Hf₃ZrN₄ in Cmmm was studied in r²SCAN, where its bulk modulus equals 277 GPa.
Pt₁₁CuGe₂₄ in P2/m was studied in r²SCAN, where its bulk modulus equals 124 GPa.
Within r²SCAN+rVV10, Ba₃Zn₅ in P6₃/mmc is found to have a bulk modulus of 34 GPa.
Ni₅Ge₃ in C2/c was studied in r²SCAN, where its bulk modulus equals 177 GPa.